Simulation summary

* a bilayer of α-In2Se3-type Al2Se3 (fourfold side down) in AbBcA CbBaC stacking, sites lettered from the bottom, anions in capitals: rev-vdW-DF2 with spin-orbit coupling (remark: not checked against measurements; rough, as the gap is nearly or fully closed) zone-center VBM energy with the top-side vacuum level set to zero -6.568 eV, contribution of layer 1 from the bottom to the valence band maximum 0.00 %, contribution of layer 2 from the bottom to the valence band maximum 100 %, CBM at M vs. vacuum (top surface) -6.513 eV, projected weight of the lowest-energy conduction band state on layer 1 from the bottom 99 %, projected weight of the lowest-energy conduction band state on layer 2 from the bottom 1 %
* parallel bilayer of CdI2-type ZnCl2 on GaS in AbbA BcA stacking, stacking listed bottom to top, anions in uppercase, layers strained to a common in-plane lattice constant: rev-vdW-DF2 with spin-orbit coupling (remark: not checked against measurements) VBM relative to the vacuum level above (at 0.27 of the way from Γ to K) -6.365 eV, contribution of layer 1 from the bottom to the valence band maximum 96 %, contribution of layer 2 from the bottom to the valence band maximum 4 %, CBM at M vs. vacuum (top surface) -3.893 eV, projected weight of the lowest-energy conduction band state on layer 1 from the bottom 87 %, projected weight of the lowest-energy conduction band state on layer 2 from the bottom 13 %